DFT results

We ran r²SCAN+rVV10 on TlBSe3 (Cc, monoclinic) and found that its bulk modulus is 27 GPa. We ran r²SCAN on TmRu3B2 (P6/mmm, hexagonal) and found that its bulk modulus is 242 GPa. We ran r²SCAN on Li3Cu2O4 (C2/m, monoclinic) and found that its bulk modulus is 73 GPa. We ran r²SCAN+rVV10 on AsSe2 (C2/m, monoclinic) and found that its bulk modulus is 30 GPa. We ran r²SCAN+rVV10 on Na6MnTe4 (P6_3mc, hexagonal) and found that its bulk modulus is 22 GPa. When V2AlB6 (P6/mmm, hexagonal) is calculated with r²SCAN, the bulk modulus is 237 GPa. When Zr6NiSn2 (P-62m, hexagonal) is calculated with r²SCAN, the bulk modulus is 117 GPa. When Y2Se (Cmcm) is calculated with r²SCAN+rVV10, the bulk modulus is 63 GPa. We ran r²SCAN on LaCu8Al4 (I4/mmm) and found that its bulk modulus is 115 GPa. We ran r²SCAN+rVV10 on Sc7Pt2Te2 (Imm2) and found that its bulk modulus is 86 GPa. When Ba3Zn2Ga (C2/c, monoclinic) is calculated with PBEsol, the bulk modulus is 25 GPa. We ran r²SCAN+rVV10 on AgGa15Ge4Sb8Te4 (Cm, monoclinic) and found that its bulk modulus is 55 GPa. We ran r²SCAN on Sc2Ge3 (Immm, orthorhombic) and found that its bulk modulus is 88 GPa. We ran r²SCAN on Lu2ZrO5 (P-1, triclinic) and found that its bulk modulus is 167 GPa. When FeGaAl (Pmmm, orthorhombic) is calculated with r²SCAN, the bulk modulus is 110 GPa. When HfZr (P-6m2, hexagonal) is calculated with r²SCAN+rVV10, the bulk modulus is 105 GPa. When CuNi3O4 (Cmmm, orthorhombic) is calculated with r²SCAN+U+rVV10, the bulk modulus is 202 GPa. We ran r²SCAN on FeZn6 (C2/m, monoclinic) and found that its bulk modulus is 89 GPa. We ran r²SCAN on Zr4PdSi (P4/mcc, tetragonal) and found that its bulk modulus is 130 GPa. When VSb2 (I4/mcm) is calculated with r²SCAN, the bulk modulus is 71 GPa. We ran r²SCAN on Pr2Cu2Cd (C2/m, monoclinic) and found that its bulk modulus is 58 GPa. We ran r²SCAN+rVV10 on BeHfTe (P4/nmm, tetragonal) and found that its bulk modulus is 47 GPa. We ran r²SCAN on Li2BaGa3 (Cmcm, orthorhombic) and found that its bulk modulus is 34 GPa. We ran r²SCAN+rVV10 on BiSc7S5 (Cmcm) and found that its bulk modulus is 98 GPa. When Fe2NiB (Pnma) is calculated with r²SCAN, the bulk modulus is 204 GPa. When Na2Zn(PO4)(OH) (P21/c) is calculated with r²SCAN, the bulk modulus is 56 GPa. When LiInTeSe (Cc, monoclinic) is calculated with r²SCAN+rVV10, the bulk modulus is 31 GPa. We ran r²SCAN on LiSc2O (R-3m, rhombohedral) and found that its bulk modulus is 54 GPa. When Ba2Rh2Pb (Immm) is calculated with r²SCAN, the bulk modulus is 52 GPa. When Cd4SeS3 (P-43m) is calculated with r²SCAN+rVV10, the bulk modulus is 61 GPa. When tristrontium silicate (Sr3SiO5) (I4/mcm, tetragonal) is calculated with r²SCAN, the bulk modulus is 95 GPa. When Sc2MgO (R-3m) is calculated with r²SCAN, the bulk modulus is 81 GPa.